Calculated properties

r2SCAN+rVV10 predicts that RuRh<sub>3</sub>In<sub>4</sub> in Cmmm has an energy of formation of -0.44 eV per atom.